[DFT-LDA] Bi2Te3 (bismuth telluride), free-standing 2D crystal, +0.75% biaxial strain in its plane: strain energy = 0.900 meV/atom, avg. in-plane σ_2D (tension > 0) = 0.567 N/m
[PET-MAD-S 1.6 (machine-learned potential)] PtS (P42/mmc), -0.75% biaxial strain in the (001) plane: strain energy = 0.875 meV/atom, direction-averaged in-plane stress σ_ip (positive for tension) = -1.000 GPa
[DFT (PBEsol)] Ba2MnCdO4 (P4/mmm), +2.4% biaxial strain in the (001) plane, other dimensions held (remark: doubtful): strain energy = 11.66 meV/atom
[EAM (force field)] AlCu (Pmmn), +3.6% biaxial strain in the (010) plane, other dimensions held (remark: doubtful: it relaxed to a cell whose proportions differ from the given one's by over 8%): strain energy = 24.46 meV/atom, direction-averaged in-plane stress σ_ip (positive for tension) = 7.263 GPa
[SevenNet-0 (machine-learned potential)] BeAl2O4 (Pnma), +1.12% shear strain between [001] and [100]: strain energy = 0.413 meV/atom, stress in shear = 1.409 GPa
[PBE+D3] Cd4Hg2SSe5 (P3m1), +1.6% biaxial strain in the (11-20) plane: strain energy = 2.669 meV/atom, direction-averaged in-plane stress σ_ip (positive for tension) = 0.997 GPa
[WC] PbSnTe2 (P4/mmm), +2.4% uniaxial strain along [001], other dimensions held: strain energy = 6.584 meV/atom, tension-positive uniaxial stress = 2.722 GPa
[MACE-MPA-0 (machine-learned potential)] Sc2RuBiO6 (R3), +0.75% biaxial strain in the (0001) plane: strain energy = 0.825 meV/atom, direction-averaged in-plane stress σ_ip (positive for tension) = 1.382 GPa
[revPBE] Hg3SSeTe (P3m1), +0.8% biaxial strain in the (0001) plane: strain energy = 0.791 meV/atom, direction-averaged in-plane stress σ_ip (positive for tension) = 0.520 GPa
[PET-OMat-S (machine-learned potential)] VS2 (vanadium disulfide), free-standing 2D crystal, +1.5% uniaxial strain along a shortest lattice vector: strain energy = 1.565 meV/atom, uniaxial stress (tension positive) = 1.115 N/m
[MACE-MPA-0 (machine-learned potential)] Li2SbNbO6 (R-3), +1.5% uniaxial strain along [0001]: strain energy = 1.467 meV/atom, tension-positive uniaxial stress = 2.844 GPa
[DFT (PBE)] kieserite-type MgH2SeO5, +3% uniaxial strain along [010], other dimensions held: strain energy = 2.040 meV/atom, tension-positive uniaxial stress = 2.290 GPa